Simulation summary

- diffusion of the pair of substitutional S and a vacancy on Si sites along the (131) twin boundary in C54 TiSi2, with a the shortest axis and c the longest: RPBE (remark: not checked against measurements) segregation energy relative to the same defect in bulk TiSi2 (negative = favourable) -1.33 eV